1. CuPt-ordered GaAlAs2 (R3m): DFT-PBEsol (remark: without LO-TO splitting) highest-frequency Γ mode without LO–TO splitting 358 cm-1